* one Ca atom on free-standing monolayer 1H-MoSe2 with a vacancy of one Mo and three of its Se neighbours (cut from the upper face): r2SCAN+rVV10 (remark: not checked against measurements; the saddle is unconfirmed; leaving the opening costs more) crossing barrier from the upper face to the lower face, with the landed adatom as initial state 0.89 eV, through-sheet diffusion barrier from below, starting at the landing site 0.72 eV
* one Zr atom on free-standing graphene with a 555-777 divacancy: r2SCAN+rVV10 (remark: not checked against measurements; a trap on the path costs more to leave; assumes that the spin changes freely) penetration barrier through the sheet from the landing site 4.16 eV